When Al2CdP4Si (space group Pc) is calculated with r2SCAN+rVV10, the magnetic moment per atom is 0.00 μB/atom. We ran r2SCAN on AgBiHf3Os2 (space group I4/mmm) and found that its magnetic moment per atom is 0.00 μB/atom. When PdY (space group Pnma) is calculated with r2SCAN, the magnetic moment per atom is 0.00 μB/atom. We ran r2SCAN+rVV10 on Bi2Cl4Zn (space group R-3c) and found that its magnetic moment per atom is 0.00 μB/atom. When Ru2SbSc (space group Fm-3m) is calculated with r2SCAN+rVV10, the magnetic moment per atom is 0.00 μB/atom. When Mg3Ga9As11 (space group R3m) is calculated with r2SCAN, the magnetic moment per atom is 0.00 μB/atom. We ran r2SCAN+rVV10 on MoS35W18 (space group P3m1) (remark: the magnetic order is undecided) and found that its magnetic moment per atom is 0.04 μB/atom. When orthorhombic bismuth metasilicate (space group Cmc2_1) is calculated with r2SCAN, the magnetic moment per atom is 0.00 μB/atom.